{"formula": "monoclinic HfO2", "sg": "P21/c", "case": "Re on Hf's site", "xc": "r2SCAN with HSE06 band edges", "remark": "spin-orbit coupling matters here, and is left out; less sure for a partly filled d or f shell; the host's gap may be too narrow", "acceptor ionization energy (0/-) [eV]": 4.48, "E_CBM - E(0/-) [eV]": 1.21, "E(-/3-) - E_VBM [eV]": 4.86, "E_CBM - E(-/3-) [eV]": 0.83}
{"formula": "cesium adatom on a free-standing trigonal-prismatic (2H) WS2 monolayer", "xc": "r2SCAN+rVV10", "remark": "a shallow level, mostly set by the cell's size; depends on the cell's size; such values missed their lab check", "E(+/0) - E_VBM [eV]": 1.60, "donor ionization energy (+/0) [eV]": 0.37, "absolute (+1/0) transition level (vacuum level = 0) [eV]": -4.35}
{"formula": "zinc blende SiGe", "sg": "F-43m", "case": "selenium-for-silicon substitution (SeSi), ordered compound, not a random alloy, M_tot(q = +1) = 1 μB, M_tot(q = 0) = 0 μB", "xc": "HSE06 hybrid DFT", "E(+/0) - E_VBM [eV]": 0.79, "donor ionization energy (+/0) [eV]": 0.30}
{"formula": "β-Si3N4", "sg": "P63/m", "case": "phosphorus-for-silicon substitution neighboring a phosphorus-for-silicon substitution (PSi–PSi), lowest-energy structure taken separately for each charge", "xc": "DD-r2SCAN", "remark": "not checked against measurements", "E(0/2-) - E_VBM [eV]": 5.21, "pressure coefficient of ε(0/-2) − E_V [meV/GPa]": 17, "pressure coefficient of E_C − ε(0/-2) [meV/GPa]": -3}
{"formula": "hafnium zirconium oxide HfZrO4", "sg": "Pc", "case": "hydrogen interstitial neighboring an aluminum-for-zirconium substitution (H_{i}–Al_{Zr}), ordered alloy, ground-state structure in each charge state", "xc": "HSE06 hybrid DFT", "remark": "not checked against measurements", "E(0/2-) - E_VBM [eV]": 4.41, "pressure coefficient of ε(0/-2) − E_V [meV/GPa]": 8, "pressure coefficient of E_C − ε(0/-2) [meV/GPa]": 3}
{"formula": "MgO", "sg": "Fm-3m", "case": "interstitial As", "xc": "DD-RSH-CAM", "remark": "a lower state may be missing; the host's gap may be too wide; this method missed its lab check", "E(3+/+) - E_VBM [eV]": 4.93, "E_CBM - E(3+/+) [eV]": 3.60, "E(+/-) - E_VBM [eV]": 5.14, "E_CBM - E(+/-) [eV]": 3.39}
{"formula": "t-ZrO2", "case": "molybdenum-for-zirconium substitution (MoZr)", "xc": "HSE06 hybrid DFT", "remark": "less sure for a partly filled d or f shell; the host's gap may be too narrow", "E(-/2-) - E_VBM [eV]": 5.26, "E_CBM - E(-/2-) [eV]": 0.48}
{"formula": "single O atom adsorbed on a free-standing 2H-WSe2 monolayer at +4% biaxial strain", "xc": "dielectric-dependent range-separated hybrid r2SCAN", "remark": "the same atoms are lower as another defect; a charge is only barely stable; such values missed their lab check", "E(+/0) - E_VBM [eV]": 0.01, "donor ionization energy (+/0) [eV]": 1.95, "absolute (+1/0) transition level (vacuum level = 0) [eV]": -5.84}
{"formula": "substitutional Al on the Mo site in freestanding 2H-MoTe2 monolayer", "xc": "HSE06 hybrid DFT", "remark": "a charge is only barely stable; such values missed their lab check", "E(+/0) - E_VBM [eV]": 0.00, "donor ionization energy (+/0) [eV]": 1.57, "absolute (+1/0) transition level (vacuum level = 0) [eV]": -5.21}
{"formula": "3C-SiC", "sg": "F-43m", "case": "interstitial Pt", "xc": "DD-RSH-CAM", "remark": "a lower state may be missing; spin-orbit coupling matters here, and is left out; less sure for a partly filled d or f shell; this method missed its lab check", "E(2+/+) - E_VBM [eV]": 0.98, "E_CBM - E(2+/+) [eV]": 1.46, "E(+/0) - E_VBM [eV]": 1.32, "donor ionization energy (+/0) [eV]": 1.12}
{"formula": "2H-MoS2", "sg": "P63/mmc", "case": "arsenic-for-molybdenum substitution (AsMo)", "xc": "G₀W₀@r2SCAN + r2SCAN+rVV10 relaxation energies", "remark": "a charge may not be stable; not converged with the cell's size; not checked against measurements", "E(-/2-) - E_VBM [eV]": 1.38}
{"formula": "alpha-quartz SiO2", "sg": "P3221", "case": "oxygen self-interstitial (O_{i}), spin magnetic moments of 0 and 1 μB in charge states 0 and -1, respectively", "xc": "r2SCAN meta-GGA", "remark": "this method missed its lab check", "acceptor ionization energy (0/-) [eV]": 3.09, "E_CBM - E(0/-) [eV]": 3.51}
{"formula": "wurtzite GaN", "case": "germanium-for-nitrogen substitution (GeN), M_tot = 3 μ_B at q = +2, M_tot = 2 μ_B at q = +1, metastable state at q = +1", "xc": "HSE06 hybrid DFT", "E(2+/+) - E_VBM [eV]": 0.87, "E_CBM - E(2+/+) [eV]": 2.35}
{"formula": "monoclinic Ga2O3", "case": "fluorine-for-oxygen substitution neighboring a carbon-for-oxygen substitution (FO–CO), lowest-energy structure taken separately for each charge", "xc": "r2SCAN meta-GGA", "remark": "its two charges lie on unlike sites or axes; not checked against measurements", "E(+/-) - E_VBM [eV]": 2.24, "pressure coefficient of ε(+1/-1) − E_V [meV/GPa]": 15, "pressure coefficient of E_C − ε(+1/-1) [meV/GPa]": 30}
{"formula": "Si2ON2", "sg": "Cmc21", "case": "K on Si's site", "xc": "r2SCAN with HSE06 band edges", "remark": "the host's gap may be too narrow; the carriers probably lie mostly on the host's atoms", "E(2+/+) - E_VBM [eV]": 1.08, "E_CBM - E(2+/+) [eV]": 5.53, "E(+/-) - E_VBM [eV]": 1.57, "E_CBM - E(+/-) [eV]": 5.05, "E(-/2-) - E_VBM [eV]": 2.74, "E_CBM - E(-/2-) [eV]": 3.87}
{"formula": "cubic Y2O3", "sg": "Ia-3", "case": "Sn on Y's site, on the 8a site with 6 O neighbours at a mean 2.28 Å", "xc": "DD-RSH-CAM", "remark": "the host's gap may be too wide; this method missed its lab check", "E(+/-) - E_VBM [eV]": 5.17, "E_CBM - E(+/-) [eV]": 1.91}